GGA-PBEsol run on orthorhombic TaCo2B4 in Immm, No. 71 finished: volume = 8.3 Å^3/atom